Computed values

GaSnI4 in C2/m, neutral Sn vacancy, Sn-rich
functional: r²SCAN
formation energy: 2.25 eV

Na2B5C2N3 in C2, V_N (q = 0), under nitrogen-rich conditions
functional: r²SCAN
formation energy: 6.65 eV

Zr5AgIn2 in I4/mcm, V_In (q = 0), under indium-rich conditions
functional: r²SCAN
formation energy: 3.09 eV

LuAlTe3 in Cmc21, neutral Te vacancy, Te-rich
functional: HSE06+D3
formation energy: 3.25 eV

La2FeAlO6 in R-3, neutral O vacancy, O-rich
functional: r²SCAN+U
formation energy: 5.09 eV

calcium magnesium dioxide in Pmmn, V_O (q = 0), under oxygen-rich conditions
functional: r²SCAN
formation energy: 7.10 eV

K8Sr8PbSn7HCl38F in P1, V_Sn (q = 0), under tin-rich conditions
functional: r²SCAN
formation energy: -0.14 eV

Co4AlN5 in I-4, V_N (q = 0), under nitrogen-rich conditions
functional: r²SCAN
formation energy: 0.94 eV

Hg2Cd5Zn2Te3Se6 in P1, neutral Cd vacancy, Cd-rich
functional: r²SCAN+rVV10
formation energy: 2.89 eV

Y2PtGe in Amm2, V_Pt (q = 0), under platinum-rich conditions
functional: r²SCAN
formation energy: 2.57 eV

Ir2Ga in Pbam, neutral Ir vacancy, Ir-rich
functional: r²SCAN
formation energy: 1.15 eV

Mg2RuH6 in Fm-3m, V_Ru (q = 0), under ruthenium-rich conditions
functional: r²SCAN
formation energy: 4.53 eV

Li32Hf16AsN31 in P3m1, neutral N vacancy, N-rich
functional: r²SCAN
formation energy: 4.30 eV

Ti18Ta2O41 in C2, neutral O vacancy, O-rich
functional: r²SCAN+U
formation energy: 1.06 eV

Ba2BiGaO6 in Fm-3m, V_Bi (q = 0), under bismuth-rich conditions
functional: r²SCAN
formation energy: 7.97 eV

KBa7Bi2SbTe3 in P1, V_Te (q = 0), under tellurium-rich conditions
functional: r²SCAN+rVV10
formation energy: 4.64 eV